First-principles data

crystal & case & method & remark & initial-state In 1s binding-energy shift (relative to its element's mean in the defect-free film) [eV] & initial-state In 1s binding-energy shift (relative to the same atom without the defect) [eV] \\
\hline
amorphous In-Zn oxide (In:Zn = 2:1) & In atom (bonded to 5 O; 2.98 Å from the defect) at an O vacancy (charge +2; the missing O was bonded to 2 In and 1 Zn; nearest metals In at 2.4 Å, Zn at 2.6 Å, In at 2.8 Å, In at 3.0 Å and In at 3.1 Å) & r2SCAN & not checked against measurements; a learned potential made the glass; without the cell's charged background, about 0.2 eV higher per unit of positive charge; with the core hole its sign may differ & -0.42 & -0.06 \\
non-crystalline In–Ga–Zn oxide with [In]:[Ga]:[Zn] = 10:1:1 & In atom (bonded to 6 O; to 5 O without the defect; 2.84 Å from the defect) at an O vacancy holding two H (charge +2; as one H on metal and a hydroxyl; the missing O was bonded to 2 In and 1 Ga; nearest metals Ga at 1.8 Å, In at 2.0 Å, In at 2.3 Å, In at 3.2 Å and In at 3.5 Å) & r2SCAN & not checked against measurements; a learned potential made the glass; without the cell's charged background, about 0.2 eV higher per unit of positive charge; with the core hole its sign may differ & 0.59 & 0.41 \\
non-crystalline In–Ga–Zn oxide with [In]:[Ga]:[Zn] = 2:1:3 & In atom (with a share of the trapped electrons; neighbours O at 2.05, 2.18, 2.50 and 2.50 Å; nearest metal In at 2.72 Å; 1.36 Å from the defect) at an O vacancy holding one H (charge -1; as H on metal; the missing O was bonded to 2 In and 2 Zn; nearest metals In at 1.4 Å, In at 2.3 Å, Zn at 2.4 Å, Zn at 3.1 Å and Zn at 3.1 Å) & r2SCAN & not checked against measurements; a learned potential made the glass; it may ionize in a larger cell; metals trap two of the electrons, and in HSE06 such forms are almost never as stable as charge +1; without the cell's charged background, about 0.2 eV higher per unit of positive charge; with the core hole its sign may differ & 0.15 & 0.51 \\
a-In-Ga-O (cation ratio In:Ga = 3:1) & In atom (bonded to 6 O; 3.60 Å from the defect) at interstitial H (charge +1; as a hydroxyl; nearest metals In at 2.6 Å, In at 2.6 Å, In at 2.6 Å, In at 2.8 Å and In at 3.2 Å) & r2SCAN & not checked against measurements; a learned potential made the glass; includes a lasting rearrangement of the glass; without the cell's charged background, about 0.2 eV higher per unit of positive charge; with the core hole its sign may differ & 0.06 & 0.14 \\
non-crystalline In–Ga–Zn oxide with [In]:[Ga]:[Zn] = 4:1:1 & In atom (bonded to 5 O; 3.02 Å from the defect) at interstitial H (charge +1; as a hydroxyl; nearest metals Ga at 2.7 Å, In at 2.7 Å, In at 2.8 Å, In at 2.9 Å and In at 3.0 Å) & r2SCAN & not checked against measurements; a learned potential made the glass; includes a lasting rearrangement of the glass; without the cell's charged background, about 0.2 eV higher per unit of positive charge; with the core hole its sign may differ & 0.00 & 0.14 \\
amorphous In-Ga-Zn oxide (In:Ga:Zn = 1:2:1) & In atom (bonded to 5 O and 1 H; to 6 O without the defect; 1.85 Å from the defect) at an O vacancy with one H 2.3 Å away (charge -1; as H on metal; the missing O was bonded to 1 In, 2 Ga and 1 Zn; the metals nearest to the vacant site are Ga at 1.6 Å, In at 1.7 Å, Ga at 2.5 Å, Zn at 2.6 Å and In at 3.7 Å) & r2SCAN & not checked against measurements; a learned potential made the glass; metals trap two of the electrons, and in HSE06 such forms are almost never as stable as charge +1; without the cell's charged background, about 0.2 eV higher per unit of positive charge; with the core hole its sign may differ & -0.05 & -0.33 \\
non-crystalline In–Ga–Zn oxide with [In]:[Ga]:[Zn] = 3:2:1 & In atom (bonded to 5 O; 3.82 Å from the defect) at an O vacancy holding one H (charge +1; as H on metal; the missing O was bonded to 2 In and 1 Ga; nearest metals Ga at 1.8 Å, In at 2.2 Å, In at 2.3 Å, In at 3.6 Å and Ga at 3.7 Å) & r2SCAN & not checked against measurements; a learned potential made the glass; without the cell's charged background, about 0.2 eV higher per unit of positive charge; with the core hole its sign may differ & 0.14 & 0.09 \\
amorphous In-Zn oxide (In:Zn = 5:1) & In atom (with a share of the trapped electrons; neighbours O at 2.10, 2.15, 2.19, 2.33 and 2.60 Å; nearest metal In at 3.10 Å; 1.85 Å from the defect) at an O vacancy (charge 0; the missing O was bonded to 3 In; nearest metals In at 1.7 Å, In at 1.8 Å, In at 2.1 Å, In at 3.5 Å and In at 3.8 Å) & r2SCAN & not checked against measurements; a learned potential made the glass; it may ionize in a larger cell; with the core hole its sign may differ & 0.36 & 0.45 \\
non-crystalline In–Ga–Zn oxide with [In]:[Ga]:[Zn] = 3:1:1 & In atom (bonded to 5 O; 3.24 Å from the defect) at an O vacancy holding one H (charge +1; as H on metal; the missing O was bonded to 2 In and 1 Ga; nearest metals Ga at 1.8 Å, In at 2.1 Å, In at 2.6 Å, In at 3.2 Å and In at 3.7 Å) & r2SCAN & not checked against measurements; a learned potential made the glass; without the cell's charged background, about 0.2 eV higher per unit of positive charge; with the core hole its sign may differ & 0.39 & 0.08 \\
a-In-Ga-O (cation ratio In:Ga = 2:1) & In atom (bonded to 5 O; 2.69 Å from the defect) at an O vacancy holding two H (charge +2; as one H on metal and a hydroxyl; the missing O was bonded to 4 In; nearest metals In at 2.1 Å, In at 2.2 Å, In at 2.5 Å, In at 2.6 Å and Ga at 3.6 Å) & r2SCAN & not checked against measurements; a learned potential made the glass; without the cell's charged background, about 0.2 eV higher per unit of positive charge; with the core hole its sign may differ & -0.22 & 0.17 \\
a-In-Zn-O (cation ratio In:Zn = 1:2) & In atom (bonded to 6 O; 2.62 Å from the defect) at two interstitial H from a split H2 (charge 0; as one H on metal and a hydroxyl; the metals nearest to either H are Zn at 1.6 Å, Zn at 2.4 Å, Zn at 2.4 Å, Zn at 2.5 Å and In at 2.6 Å) & r2SCAN & not checked against measurements; a learned potential made the glass; with the core hole its sign may differ & -0.13 & 0.17 \\
a-InGaZnO₄ model prepared by cooling at 270 K/ps & In atom (bonded to 5 O; to 6 O without the defect; 3.60 Å from the defect) at interstitial H (charge +1; as a hydroxyl; nearest metals Ga at 2.4 Å, Zn at 2.5 Å, Ga at 3.2 Å, Ga at 3.3 Å and In at 3.4 Å) & r2SCAN & not checked against measurements; a learned potential made the glass; without the cell's charged background, about 0.2 eV higher per unit of positive charge; with the core hole its sign may differ & 0.81 & 0.31 \\
non-crystalline In–Ga–Zn oxide with [In]:[Ga]:[Zn] = 1:1:2 & In atom (with a share of the trapped electrons; neighbours O at 2.09, 2.23, 2.23 and 2.42 Å; nearest metal Zn at 2.74 Å; 4.04 Å from the defect) at interstitial H (charge -1; as a hydroxyl; nearest metals Zn at 2.2 Å, In at 2.4 Å, Zn at 2.4 Å, Zn at 2.7 Å and Zn at 3.0 Å) & r2SCAN & not checked against measurements; a learned potential made the glass; it may ionize in a larger cell; metals trap two of the electrons, and in HSE06 such forms are almost never as stable as charge +1; without the cell's charged background, about 0.2 eV higher per unit of positive charge; with the core hole its sign may differ & 0.13 & -0.08 \\
non-crystalline In–Ga–Zn oxide with [In]:[Ga]:[Zn] = 5:1:6 & In atom (bonded to 5 O; to 6 O without the defect; 2.69 Å from the defect) at an O vacancy holding two H (charge +2; as one H on metal and a hydroxyl; the missing O was bonded to 2 In and 1 Ga; nearest metals Ga at 1.8 Å, In at 2.3 Å, In at 2.4 Å, Zn at 3.4 Å and Zn at 3.7 Å) & r2SCAN & not checked against measurements; a learned potential made the glass; without the cell's charged background, about 0.2 eV higher per unit of positive charge; with the core hole its sign may differ & -0.17 & -0.32 \\
non-crystalline In–Ga–Zn oxide with [In]:[Ga]:[Zn] = 2:3:1 & In atom (with a share of the trapped electrons; neighbours O at 2.12, 2.19, 2.32 and 2.59 Å; nearest metal Ga at 2.76 Å; 2.91 Å from the defect) at interstitial H (charge -1; as a hydroxyl; nearest metals In at 2.6 Å, In at 2.7 Å, In at 2.7 Å, In at 2.8 Å and In at 2.9 Å) & r2SCAN & not checked against measurements; a learned potential made the glass; it may ionize in a larger cell; metals trap two of the electrons, and in HSE06 such forms are almost never as stable as charge +1; includes a lasting rearrangement of the glass; without the cell's charged background, about 0.2 eV higher per unit of positive charge; with the core hole its sign may differ & 0.00 & -0.01 \\
non-crystalline In–Ga–Zn oxide with [In]:[Ga]:[Zn] = 2:1:1 & In atom (bonded to 6 O; 3.20 Å from the defect) at interstitial H (charge +1; as a hydroxyl; nearest metals Ga at 2.3 Å, In at 2.6 Å, In at 2.8 Å, Ga at 3.1 Å and In at 3.2 Å) & r2SCAN & not checked against measurements; a learned potential made the glass; includes a lasting rearrangement of the glass; without the cell's charged background, about 0.2 eV higher per unit of positive charge; with the core hole its sign may differ & 0.50 & -0.07 \\
In₂O₃ in the amorphous phase & In atom (neighbours O at 2.01, 2.10, 2.15, 2.22 and 2.51 Å; nearest metal In at 3.15 Å; 2.44 Å from the defect) at an O vacancy (charge +2; the missing O was bonded to 3 In; nearest metals In at 2.1 Å, In at 2.2 Å, In at 2.4 Å, In at 2.8 Å and In at 3.3 Å) & r2SCAN & not checked against measurements; a learned potential made the glass; without the cell's charged background, about 0.2 eV higher per unit of positive charge; with the core hole its sign may differ & 0.66 & 0.69 \\
a-In-Zn-O (cation ratio In:Zn = 1:1) & In atom (bonded to 6 O; 2.90 Å from the defect) at interstitial H (charge +1; as a hydroxyl; nearest metals Zn at 2.2 Å, In at 2.6 Å, In at 2.7 Å, In at 2.7 Å and In at 2.9 Å) & r2SCAN & not checked against measurements; a learned potential made the glass; without the cell's charged background, about 0.2 eV higher per unit of positive charge; with the core hole its sign may differ & 0.52 & 0.02 \\
a-In-Ga-O (cation ratio In:Ga = 1:5) & In atom (bonded to 5 O; 3.90 Å from the defect) at interstitial H (charge -1; as a hydroxyl; nearest metals Ga at 2.3 Å, Ga at 2.5 Å, Ga at 2.6 Å, Ga at 2.7 Å and Ga at 2.9 Å) & r2SCAN & not checked against measurements; a learned potential made the glass; metals trap two of the electrons, and in HSE06 such forms are almost never as stable as charge +1; includes a lasting rearrangement of the glass; without the cell's charged background, about 0.2 eV higher per unit of positive charge; with the core hole its sign may differ & -0.01 & -0.24 \\
non-crystalline In–Ga–Zn oxide with [In]:[Ga]:[Zn] = 1:4:1 & In atom (bonded to 6 O; 3.53 Å from the defect) at an O vacancy (charge +2; the missing O was bonded to 3 In and 1 Ga; nearest metals In at 2.4 Å, In at 2.5 Å, In at 2.5 Å, Ga at 2.5 Å and Ga at 3.2 Å) & r2SCAN & not checked against measurements; a learned potential made the glass; includes a lasting rearrangement of the glass; without the cell's charged background, about 0.2 eV higher per unit of positive charge; with the core hole its sign may differ & 0.21 & -0.17 \\
a-In-Zn-O (cation ratio In:Zn = 1:5) & In atom (bonded to 5 O; to 6 O without the defect; 2.42 Å from the defect) at an O vacancy (charge +2; the missing O was bonded to 2 In and 2 Zn; nearest metals In at 2.2 Å, Zn at 2.2 Å, In at 2.4 Å, Zn at 2.5 Å and Zn at 3.2 Å) & r2SCAN & not checked against measurements; a learned potential made the glass; the structure isn't a minimum in HSE06; without the cell's charged background, about 0.2 eV higher per unit of positive charge; with the core hole its sign may differ & 0.28 & 0.43 \\
amorphous In-Ga-Zn oxide (In:Ga:Zn = 3:1:2) & In atom (bonded to 5 O; 3.05 Å from the defect) at an O vacancy (charge +2; the missing O was bonded to 2 In and 1 Zn; nearest metals Zn at 2.2 Å, In at 2.6 Å, In at 2.6 Å, Zn at 2.9 Å and In at 3.1 Å) & r2SCAN & not checked against measurements; a learned potential made the glass; without the cell's charged background, about 0.2 eV higher per unit of positive charge; with the core hole its sign may differ & 0.32 & 0.10 \\
amorphous In-Ga oxide (In:Ga = 1:1) & In atom (bonded to 6 O; 2.82 Å from the defect) at interstitial H (charge +1; as a hydroxyl; nearest metals In at 2.5 Å, Ga at 2.7 Å, In at 2.7 Å, In at 2.8 Å and Ga at 2.9 Å) & r2SCAN & not checked against measurements; a learned potential made the glass; without the cell's charged background, about 0.2 eV higher per unit of positive charge; with the core hole its sign may differ & -0.46 & 0.14 \\
a-In-Ga-O (cation ratio In:Ga = 1:2) & In atom (bonded to 6 O; 3.08 Å from the defect) at interstitial H (charge -1; as a hydroxyl; nearest metals Ga at 2.4 Å, Ga at 2.4 Å, Ga at 2.5 Å, In at 2.6 Å and Ga at 3.1 Å) & r2SCAN & not checked against measurements; a learned potential made the glass; metals trap two of the electrons, and in HSE06 such forms are almost never as stable as charge +1; includes a lasting rearrangement of the glass; without the cell's charged background, about 0.2 eV higher per unit of positive charge; with the core hole its sign may differ & -0.15 & 0.14 \\
non-crystalline In–Ga–Zn oxide with [In]:[Ga]:[Zn] = 5:1:3 & In atom (bonded to 5 O; 3.89 Å from the defect) at an O vacancy (charge +2; the missing O was bonded to 2 In and 2 Zn; nearest metals Zn at 2.4 Å, In at 2.6 Å, Zn at 2.6 Å, In at 2.7 Å and In at 3.3 Å) & r2SCAN & not checked against measurements; a learned potential made the glass; includes a lasting rearrangement of the glass; without the cell's charged background, about 0.2 eV higher per unit of positive charge; with the core hole its sign may differ & -0.11 & -0.09 \\
amorphous In-Zn oxide (In:Zn = 1:3) & In atom (bonded to 6 O; 3.32 Å from the defect) at an O vacancy holding one H (charge -1; as H on metal; the missing O was bonded to 1 In and 3 Zn; nearest metals In at 1.7 Å, Zn at 1.9 Å, Zn at 2.0 Å, Zn at 2.2 Å and Zn at 3.1 Å) & r2SCAN & not checked against measurements; a learned potential made the glass; it may ionize in a larger cell; metals trap two of the electrons, and in HSE06 such forms are almost never as stable as charge +1; without the cell's charged background, about 0.2 eV higher per unit of positive charge; with the core hole its sign may differ & 0.45 & 0.10 \\